Computed values

BaO₆BrCl in No. 9 (under biaxial strain of +1.6% in the (010) plane) was studied in PBEsol, where its V/N equals 17.8 A^3/atom.
W2GeSi3 in P2/m (+3.38% shear strain between [001] and [010]) was studied in PBEsol, where its calculated band gap equals 0.00 eV.
Within PBEsol, Al₃LuN₄ in No. 156 is found to have a min. optical phonon freq. at Γ (imag. as negative) of 77.35 cm-1, a relative permittivity εr (electronic contribution, averaged over directions) of 5.521, a long-wavelength refractive index n∞ averaged over polarisation directions of 2.350 and a ne − no of -0.067.
stibiocolumbite (SbNbO₄) (under biaxial strain of -1% in the (001) plane) was studied in PBEsol, where its ε(0) equals 62.8.
RbCs₅Br₆ in No. 10 was studied in WC (remark: doubtful), where its harmonic average of the effective mass of holes over crystal directions equals 1.196 m_0.
Ta₂NaLiO₆ in No. 146 was studied in PBE, where its harmonic average of the effective mass of holes over crystal directions equals 2.788 m_0.
Within LDA, MoWN₂ in No. 156 (under biaxial strain of +3% in the (10-10) plane) (remark: doubtful: the average over energy may be far from the value at the Fermi level itself, and can even change the other way) is found to have an electronic density of states near the Fermi level (within about 0.2 eV) of 0.619 states/eV per atom.
W3Ru in P2/m (+1.2% shear strain between [010] and [100]) was studied in PBE, where its calculated band gap equals 0.00 eV.
Within revPBE, Al₄InScN₆ in No. 8 (+1.5% (010) biaxial strain, out-of-plane dimension fixed) is found to have a calculated band gap of 2.94 eV.
Within HSE06, VZn₄N₄ in No. 215 is found to have a maximum local spin moment of 1.172 μB.
Within PBE, Al₄GaP₅ in No. 119 (under biaxial strain of -0.5% in the (001) plane) is found to have an out-of-plane strain normal to (001) of 0.475 %.
Within HSE06, Zr₂CaPbO₆ in No. 123 is found to have a calculated smallest direct gap of 4.138 eV.
Within r2SCAN+D3(BJ)-ATM, CdZnC₂O₆ in No. 148 is found to have a V/N of 10.3 A^3/atom.
Co₅Ir₃ in No. 35 was studied in PW91, where its net magnetic moment μ equals 0.74 μB/atom.
In experiments on ZrN (cubic, Fm-3m), the density is 7.3 g/cm³ (293 K). ZrN in No. 194 was studied in PBE, where its mass density equals 6.914 g/cm³, its mean nearest-neighbour (NN) spacing equals 2.333 Å, its lattice constant a equals 3.202 Å, its unit-cell parameter c equals 5.694 Å and its mean bond length between the Zr site and its 6 nearest neighbours equals 2.333 Å.
When unstrained TiO2 (rutile, P42/mnm) is measured, the bulk modulus is 216 GPa (isothermal). TiO2 in Fm-3m (on the lattice of HfO2) was studied in SevenNet-0 (machine-learned potential), where its bulk modulus K equals 140 GPa.
ZrHf₄CN₄ in No. 160 (+2.4% strain applied along the [1-100] axis) was studied in PBE, where its lattice constant a equals 3.290 Å, its unit-cell parameter c equals 39.28 Å, its mass density equals 11.99 g/cm³, its mean nearest-neighbour (NN) spacing equals 2.267 Å, its shortest Zr nearest-neighbour distance equals 2.306 Å and its d_max from Zr to its first coordination shell equals 2.388 Å.
Zn₇NiPb₂O₁₀ in No. 156 was studied in r2SCAN, where its maximum local spin moment equals 1.630 μB.
Within r2SCAN, Ga₉Cd in No. 38 (pressure: 2.5 GPa) is found to have a V/N of 17.8 A^3/atom.
Within PBEsol, AlAuTe₂ in No. 160 is found to have an electronic density of states near the Fermi level (within about 0.2 eV) of 0.205 states/eV per atom and an average band velocity magnitude at EF of 3.863 10⁵ m/s.
Within r2SCAN, SnHfO₄ in No. 166 (remark: doubtful: it includes the strain energy of another functional's geometry) is found to have a ΔEf of -2.73 eV per atom.
Within r2SCAN, Al₂TaTi in No. 12 (+1.5% strain applied along the [010] axis) is found to have a d_max from Ta to its first coordination shell of 2.888 Å.
Within optB88-vdW, ZrSSe in C2/m (+1.5% uniaxial strain along [010]) is found to have a V/N of 24.7 A^3/atom.
NbTi₃O₈ in No. 10 was studied in PBE, where its ΔEf equals -2.93 eV per atom.
Hg₅SSe₄ in No. 160 was studied in PBEsol, where its calculated band gap equals 0.00 eV.
SnZrPb₂O₆ in No. 38 (-3% (100) biaxial strain, out-of-plane dimension fixed) was studied in r2SCAN, where its average electron effective mass equals 0.34 m_0.
Within PBEsol, MgZnO2 in Pmn21 (+0.5% biaxial strain in the (001) plane) is found to have a min. optical phonon freq. at Γ (imag. as negative) of 73.66 cm-1, a relative permittivity εr (electronic contribution, averaged over directions) of 3.691 and a long-wavelength refractive index n∞ averaged over polarisation directions of 1.921.
Within vdW-DF, a nanosheet of VS₂ is found to have a calculated band gap of 0.00 eV.
Within PBEsol, CoLiO₂ in No. 186 is found to have a calculated smallest direct gap of 1.023 eV.
SnSi₇ in No. 215 (constrained to the GeSi₇ lattice) was studied in PBEsol, where its calculated band gap equals 0.00 eV.
Within rev-vdW-DF2, Mo₃WTe₈ in No. 44 is found to have a d_max from W to its first coordination shell of 2.736 Å.
TiHfPb₂O₆ in No. 99 was studied in PBEsol+U, where its harmonic average of the effective mass of holes over crystal directions equals 0.508 m_0.